Simulation summary

r2SCAN gives a (101)-oriented surface of MnNi₂CdSb₂ in I4̄2d, #122 an adsorption energy of O by r2SCAN of 0.10 eV.

r2SCAN+rVV10 gives a (001)-oriented surface of BaSiN₂ in Cmce, #64 a semilocal ionisation energy of 3.59 eV and a semilocal electron affinity of 0.19 eV.